DFT results

- low-cristobalite SiO$_{2}$(101) carrying 4.9 surface-bound Cl per nm², reaction MoOCl4 → MoOCl4(Cl)* (in which the surface's Si-Cl bond parts, with what it took from the surface in brackets), slab cell with a surface area of 1.63 nm²: r2SCAN+rVV10 length of the new O-Si bond in the product 1.64 Å
- pristine Cu(110), reaction Ru(tmm)(CO)3 → Ru(CO)3* + tmm* (Ru(tmm)(CO)3 = tricarbonyl(trimethylenemethane)ruthenium) at a full inhibitor layer of (dimethylamino)trimethylsilane (bound by SiMe3(NMe2) → SiC5H14N* + ½ H2; 1.9 per nm²), slab cell with a surface area of 1.08 nm²: optB88-vdW//r2SCAN+rVV10 (remark: not checked against measurements; a surface atom is drawn up, over an unknown barrier; the inhibitors move aside, over an unknown barrier) final-state energy with products adsorbed, relative to reactants at infinite separation -0.25 eV
- bare TiN(100), reaction Ru(tmm)(CO)3 → Ru(tmm)(CO)2* + CO* (Ru(tmm)(CO)3 = tricarbonyl(trimethylenemethane)ruthenium) at a full inhibitor layer of acetone (bound by acetone → C3H5O* + ½ H2; 3.4 per nm²), 1.78 nm² cell: r2SCAN+rVV10 (remark: not checked against measurements; its electronic state is in doubt; other bonds change too) final-state energy with products adsorbed, relative to reactants at infinite separation 0.51 eV
- amorphous HfO$_{2}$ with 6.7×10¹⁴ OH/cm², tetrakis(dimethylamido)hafnium adsorbed on a full inhibitor layer of phenylphosphonic acid (bound by PhPO3H2 + OH* → PC6H5O3* + H* + H2O; 3.3 per nm²), less one molecule per cell,, slab cell with a surface area of 1.19 nm²: transition-state theory on optB88-vdW//r2SCAN+rVV10 (remark: not checked against measurements; one patch of a glass that a learned potential made; with estimated vibrations) Arrhenius activation energy for molecular desorption (250 °C) 1.09 eV, log10 of the rate constant for non-dissociative desorption in s⁻¹ at 150 °C 6.1, log10 of the rate constant for non-dissociative desorption in s⁻¹ at 250 °C 8.6, log10 of the rate constant for non-dissociative desorption in s⁻¹ at 350 °C 10.3
- a-Al$_{2}$O$_{3}$ surface covered with fluorine at 7.2 atoms/nm², tricarbonyl(2,3-dimethylbutadiene)ruthenium adsorbed, slab cell with a surface area of 1.11 nm²: transition-state theory on HSE06-D3(BJ)//r2SCAN+rVV10 (remark: not checked against measurements; one patch of a glass that a learned potential made; the slab has a lower form) Arrhenius activation energy for molecular desorption (250 °C) 1.13 eV, log10 of the rate constant for non-dissociative desorption in s⁻¹ at 150 °C 5.1, log10 of the rate constant for non-dissociative desorption in s⁻¹ at 250 °C 7.7, log10 of the rate constant for non-dissociative desorption in s⁻¹ at 350 °C 9.4, log10 of the rate constant for non-dissociative desorption in s⁻¹ at 450 °C 10.6
- a-Si$_{3}$N$_{4}$ with 4.3 NH$_{2}$/nm² and 4.3 NH/nm², reaction N-H* + Hf(NMe2)4 → N-Hf(NMe2)3* + HNMe2 (Hf(NMe2)4 = tetrakis(dimethylamido)hafnium) at a full inhibitor layer of 1,2-ethanedithiol (bound by ethanedithiol + NH2* → C2H5S2* + NH3; 3.4 per nm²), less one molecule per cell,, slab cell with a surface area of 1.16 nm²: HSE06-D3(BJ)//r2SCAN+rVV10 (remark: not checked against measurements; its edge-sharing tetrahedra may be unusually reactive; one patch of a glass that a learned potential made; the reference layer relaxed to a lower form; the slab has a lower form) transition-state energy referenced to the reactants at infinite separation 1.10 eV, surface reaction barrier starting from the adsorbed state 2.12 eV, shift of the transition-state energy by the inhibitor, inhibited less uninhibited surface, each at its best site 2.03 eV, final-state energy with products adsorbed, relative to reactants at infinite separation -0.27 eV, net reaction energy with reactants and products at infinite separation 0.00 eV
- OH-terminated wurtzite ZnO(0001) with a bridging hydroxyl density of 5.6 nm⁻², reaction [C6H6N]* + MoCl5 → Cl* + [C6H6N]MoCl4 at a full inhibitor layer of aniline (bound by aniline + OH* → C6H6N* + H2O; 4.9 per nm²), less one molecule per cell,, 10 Pa gas pressure, 1.44 nm² cell: transition-state theory on rev-vdW-DF2//r2SCAN+rVV10 (remark: not checked against measurements; in the adsorbed product the ligand only bridges to the surface; its electronic state is in doubt; other bonds change too; the polar slab has an unscreened field; the reference layer relaxed to a lower form; with estimated vibrations) −k$_{B}$ d ln k$_{des}$/d(1/T) of the gaseous product at 400 °C 1.00 eV, log10 of the first-order rate constant for desorption of the gaseous product in s⁻¹ at 400 °C 11.4
- amorphous Si2N2O with 1.7 NH2, 3.4 OH and 3.4 NH per nm², reaction N-H* + Ru(EtCp)2 → N-Ru(EtCp)* + EtCpH (Ru(EtCp)2 = bis(ethylcyclopentadienyl)ruthenium) at a full inhibitor layer of (dimethylamino)trimethylsilane (bound by SiMe3(NMe2) + H* → SiC3H9* + C2H7N; 2.5 per nm²), less one molecule per cell,, 1.18 nm² cell, gas at 10 Pa: transition-state theory on r2SCAN+rVV10 (remark: not checked against measurements; its edge-sharing tetrahedra may be unusually reactive; one patch of a glass that a learned potential made; the slab has a lower form; with estimated vibrations) log10(r$_{net}$ / s⁻¹) per site at 150 °C, competing reactions neglected -25.8, log10(r$_{net}$ / s⁻¹) per site at 250 °C, competing reactions neglected -21.1, log10(r$_{net}$ / s⁻¹) per site at 350 °C, competing reactions neglected -18.0
- Cu2O(100) with 5.6 bridging OH per nm² (a model of copper's native oxide), carrying the product of Ru(C6H6)(chd) → C12H13Ru* + H* (by C-H scission, and then H2O leaves to the gas, taking the surface's OH with it), reaction Ru(chd)(C6H5)* + H2 → RuH(C6H5)(chd·H)*, 1.43 nm² cell, gas at 10 Pa: transition-state theory on rev-vdW-DF2//r2SCAN+rVV10 (remark: not checked against measurements; a barrierless path may exist; a lower path may exist; the precursor's own reaction is doubtful; the product can fall back, so it assumes a further step that takes 1 s; with estimated vibrations) log10(r$_{net}$ / s⁻¹) per site at 150 °C, competing reactions neglected -14.5, log10(r$_{net}$ / s⁻¹) per site at 250 °C, competing reactions neglected -11.0, log10(r$_{net}$ / s⁻¹) per site at 350 °C, competing reactions neglected -8.9, log10(r$_{net}$ / s⁻¹) per site at 450 °C, competing reactions neglected -8.8
- bare cubic TaN(100), distorted versus amorphous HfO2 with 6.7 OH per nm², initial uptake of tetrakis(dimethylamido)hafnium with no inhibitor, precursor at 10 Pa: transition-state theory on optB88-vdW//r2SCAN+rVV10 (no better than guessing on published processes) (remark: r2SCAN+rVV10 missed its lab check on sticking probabilities; first steps on ideal surfaces, not a film's selectivity; one patch of a glass that a learned potential made; this approach missed its lab check on selectivity; uptake on TaN(100) may be too high) decades of uptake selectivity, TaN(100) over HfO$_{2}$, at 150 °C 0.0, decades of uptake selectivity, TaN(100) over HfO$_{2}$, at 250 °C 0.0, decades of uptake selectivity, TaN(100) over HfO$_{2}$, at 350 °C 0.0
- Si$_{0.5}$Ge$_{0.5}$(100) carrying OH on the Si and H on the Ge of each dimer, alternately on either side of the row, reaction Ge-H* + MoO2Cl2 → Ge-MoO2Cl* + HCl, 10 Pa gas pressure, 1.22 nm² cell: transition-state theory on rev-vdW-DF2//r2SCAN+rVV10 (remark: this method missed its lab check on sticking probabilities; a lower path may exist; a lower, reacted state exists; one random arrangement of the alloy; other bonds change too; with estimated vibrations) log10(r$_{net}$ / s⁻¹) per site at 150 °C, competing reactions neglected -3.9, log10(r$_{net}$ / s⁻¹) per site at 250 °C, competing reactions neglected -3.3, log10(r$_{net}$ / s⁻¹) per site at 350 °C, competing reactions neglected -3.0, log10(r$_{net}$ / s⁻¹) per site at 450 °C, competing reactions neglected -2.6
- hydroxylated monoclinic ZrO2(-111), with 4.5 bridging OH per nm², carrying the product of O-H* + Ru(cymene)(chd) → O-Ru(cymene)(chd·H)*, reaction Ru(cymene)(chd·H)* + H2 → RuH(cymene)* + chd·H2, slab cell with a surface area of 1.33 nm²: rev-vdW-DF2//r2SCAN+rVV10 (remark: not checked against measurements; a lower path may exist) surface reaction barrier starting from the adsorbed state 0.81 eV, transition-state energy referenced to the reactants at infinite separation 0.72 eV
- 4H-SiC(0001), with one H on each top Si atom, 1.56 nm² cell: r2SCAN+rVV10 (remark: on the hexagonally stacked one of this polytype's two terraces) top of the occupied states of the slab on the absolute (vacuum) energy scale -6.13 eV, E$_{CBM}$ − E$_{vac}$ of the slab -2.81 eV
- OH-covered wurtzite CoO(0001) (5.7 bridging OH/nm²) as a model for the native oxide on Co, dicarbonyl(cyclopentadienyl)(ethyl)ruthenium adsorbed, 10 Pa gas pressure, 1.40 nm² cell: transition-state theory on optB88-vdW//r2SCAN+rVV10 (remark: not checked against measurements; this method nearly closes the oxide's gap) log10 θ$_{eq}$ of the intact molecule at 250 °C, neglecting reactions -6.8
- bare Ru(0001), reaction Hf(NMe2)4 → C8H23HfN4* + H* (by C-H scission; Hf(NMe2)4 = tetrakis(dimethylamido)hafnium) at a full inhibitor layer of pentanenitrile (bound by BuCN → C5H8N* + ½ H2; 2.5 per nm²), less one molecule per cell,, 1.57 nm² cell: optB88-vdW//r2SCAN+rVV10 (remark: not checked against measurements; a higher saddle may lie on the way; an unconfirmed saddle) transition-state energy referenced to the reactants at infinite separation -1.39 eV, surface reaction barrier starting from the adsorbed state 0.51 eV, shift of the transition-state energy by the inhibitor, inhibited less uninhibited surface, each at its best site 1.34 eV
- model Ru native oxide: disordered RuO$_{2}$ overlayer on Ru(0001), 3.8 OH per nm², tetrakis(dimethylamido)hafnium adsorbed on a full inhibitor layer of 3-hexyne (bound by hexyne → C6H10*; 0.6 per nm²), slab cell with a surface area of 1.57 nm²: transition-state theory on r2SCAN+rVV10 (remark: not checked against measurements; one patch of a glass that a learned potential made; with estimated vibrations) Arrhenius activation energy for molecular desorption (250 °C) 3.14 eV, log10 of the prefactor of molecular desorption in s⁻¹ at 250 °C 22.2, log10 of the rate constant for non-dissociative desorption in s⁻¹ at 150 °C -15.2, log10 of the rate constant for non-dissociative desorption in s⁻¹ at 250 °C -8.0, log10 of the rate constant for non-dissociative desorption in s⁻¹ at 350 °C -3.2